When Ce on Zn's site in ZnInGaO4 in R3m is calculated with HSE06 (remark: a further charge may be stable; not checked against measurements), the highest stable charge state is 2 e and the lowest thermodynamically stable charge state is 0.00 e.